Computed values

Crystal  System  Method  Remark  Quadrupole coupling C_Q of ¹⁷O [MHz]
a-InGaZnO4  O atom (bonded to 2 Ga and 1 Zn; 2.18 Å from the defect) at interstitial H (charge +1; as a hydroxyl; nearest metals Ga at 2.5 Å, In at 2.6 Å, In at 2.8 Å, Zn at 2.8 Å and Ga at 2.8 Å)  HSE06 on r2SCAN geometries  such values missed their lab check; a learned potential made the glass  -3.21